Computed values

Task: estimate the DFT (r2SCAN) result for Be2Si2As3P in C2.
Answer: magnetization M 0.00 Bohr magnetons per atom

Q: What does rev-vdW-DF2 give for LiMg2SbP in P21?
A: The magnetization M is 0.00 Bohr magnetons per atom.

Q: What does DFT (r2SCAN) give for Sc3HfN4 in I4/mmm?
A: The magnetization M is 0.00 Bohr magnetons per atom.

Q: What does r2SCAN+rVV10 give for Na2S3 in Cmcm?
A: The magnetization M is 0.00 Bohr magnetons per atom.

Q: What does r2SCAN+U give for trirutile Cr2MoO6?
A: The magnetization M is 0.00 Bohr magnetons per atom.

Q: What does DFT (r2SCAN) give for ThSb in Fm-3m?
A: The magnetization M is 0.00 Bohr magnetons per atom.

Q: What does r2SCAN+rVV10 give for Sm4Ni10As7 in P-6 (remark: 4f moments left out)?
A: The magnetization M is 0.00 Bohr magnetons per atom.

Q: What does r2SCAN+rVV10 give for YZrN2 in P6_3/mmc?
A: The magnetization M is 0.00 Bohr magnetons per atom.

Q: What does DFT (r2SCAN) give for AlZr6N4 in Cmcm?
A: The magnetization M is 0.00 Bohr magnetons per atom.

Q: What does r2SCAN+U give for Cs7Cu7O12(O2)2 in P-1?
A: The magnetization M is 0.00 Bohr magnetons per atom.

Task: estimate the r2SCAN+rVV10 result for Ca2In13Sb in P4/mmm.
Answer: magnetization M 0.00 Bohr magnetons per atom

Task: estimate the DFT (r2SCAN) result for NiPtPb2 in P-3m1.
Answer: magnetization M 0.00 Bohr magnetons per atom

Q: What does r2SCAN+rVV10 give for Hg2AsF6 in P321?
A: The magnetization M is 0.00 Bohr magnetons per atom.

Task: estimate the rev-vdW-DF2 result for (SOF3)(BF4) in P3m1.
Answer: magnetization M 0.00 Bohr magnetons per atom

Q: What does DFT (r2SCAN) give for ZnBe7O8 in P-4m2?
A: The magnetization M is 0.00 Bohr magnetons per atom.

Task: estimate the DFT (r2SCAN) result for CoAlSi in F-43m.
Answer: magnetization M 0.00 Bohr magnetons per atom

Q: What does r2SCAN+rVV10 give for HgGeSe3 in C222_1?
A: The magnetization M is 0.00 Bohr magnetons per atom.

Q: What does DFT (r2SCAN) give for Co3Ge4Si3 in Im-3m?
A: The magnetization M is 0.00 Bohr magnetons per atom.

Task: estimate the r2SCAN+U result for Cu2TiTa3O11 in Cc (remark: the magnetic order is undecided).
Answer: magnetization M 0.06 Bohr magnetons per atom

Task: estimate the r2SCAN+rVV10 result for Li3TaSb8O16 in C222.
Answer: magnetization M 0.00 Bohr magnetons per atom

Task: estimate the DFT (r2SCAN) result for Ba3Au4Al4 in Immm.
Answer: magnetization M 0.00 Bohr magnetons per atom

Task: estimate the DFT (r2SCAN) result for delafossite CuScO2 in R-3m.
Answer: magnetization M 0.00 Bohr magnetons per atom

Task: estimate the DFT (r2SCAN) result for AlTi4N5 in P3m1.
Answer: magnetization M 0.00 Bohr magnetons per atom

Task: estimate the DFT (r2SCAN) result for K8Na6Cu30Au15 in P4/mmm.
Answer: magnetization M 0.00 Bohr magnetons per atom